Task: estimate the DFT (PBEsol) result for Cu2ZrTe3 (space group C2/m) (at 4 GPa).
Answer: lowest optical-branch frequency at the BZ center (negative for an imaginary mode) 41.56 1/cm